Calculated properties

Calculations on Nb6PbSn (Pm-3) with WC (remark: doubtful: it includes the strain energy of another functional's geometry) yield a ΔHf of -0.1 eV atom⁻¹. Calculations on AuBiO2 (P4mm) with PBE+D3(BJ) yield a ΔHf of -0.4 eV atom⁻¹. Calculations on Zn5SSe3Te (Imm2) with PET-OMat-S (machine-learned potential) yield a ΔHf of -0.7 eV atom⁻¹. With r2SCAN, we obtain for IrNiSi (F-43m) a ΔHf of 0.0 eV atom⁻¹. Calculations on La3Y3TaNbSe14 (P1) with revTPSS (remark: doubtful: it includes the strain energy of another functional's geometry) yield a ΔHf of -1.5 eV atom⁻¹. Calculations on MnFeP8 (Cc) with PBE yield a ΔHf of -0.4 eV atom⁻¹. Calculations on Ge4SSeTe2 (P1) with MACE-MPA-0 (machine-learned potential) (remark: doubtful: it includes the strain energy of another functional's geometry) yield a ΔHf of -0.1 eV atom⁻¹. With PBEsol, we obtain for BiRuFe2O6 (R3) a ΔHf of -1.1 eV atom⁻¹. Calculations on K2FCl (P4/mmm) with PBEsol yield a ΔHf of -2.3 eV atom⁻¹. With PBE, we obtain for In2Sb2S3Te3 (Cm) (remark: doubtful: it includes the strain energy of another functional's geometry) a ΔHf of -0.3 eV atom⁻¹. Calculations on FePt2 (P-3m1) with MS2 (remark: doubtful: it includes the strain energy of another functional's geometry) yield a ΔHf of -0.2 eV atom⁻¹. With PBE, we obtain for Ga8P7As (Cm) a ΔHf of -0.4 eV atom⁻¹. Calculations on WMn (R-3m) with SCAN (remark: not the ground state; doubtful: it includes the strain energy of another functional's geometry) yield a ΔHf of 0.5 eV atom⁻¹. With LDA, we obtain for PbCd2SeTe2 (Imm2) a ΔHf of -0.3 eV atom⁻¹. Calculations on BaSr2Ti3O9 (P-3m1) with LDA (remark: doubtful: it includes the strain energy of another functional's geometry) yield a ΔHf of -3.5 eV atom⁻¹. Calculations on ZrTiV2O8 (Imm2) with PW91 (remark: doubtful: it includes the strain energy of another functional's geometry) yield a ΔHf of -2.8 eV atom⁻¹. With r2SCAN+rVV10, we obtain for NbWSSe3 (P3m1) a ΔHf of -0.9 eV atom⁻¹. Calculations on BiSb3Se2Te4 (Imm2) with TPSS (remark: doubtful: it includes the strain energy of another functional's geometry) yield a ΔHf of 0.0 eV atom⁻¹. With PBEsol, we obtain for WTaGeSi3 (Cm) a ΔHf of -0.4 eV atom⁻¹. With PBEsol, we obtain for MoTaS2Se2 (P3m1) (remark: doubtful: it includes the strain energy of another functional's geometry) a ΔHf of -0.9 eV atom⁻¹. With PET-OMAD-S (machine-learned potential), we obtain for Ga3AlN3Sb (Pmm2) a ΔHf of -0.4 eV atom⁻¹. With SevenNet-0 (machine-learned potential), we obtain for Y2HfSiO7 (Cm) a ΔHf of -3.4 eV atom⁻¹. Calculations on Rb2Au2I3Cl3 (Fmm2) with PBE yield a ΔHf of -0.9 eV atom⁻¹. With revPBE, we obtain for HfSeTe (P-6m2) (remark: doubtful: it includes the strain energy of another functional's geometry) a ΔHf of -0.9 eV atom⁻¹.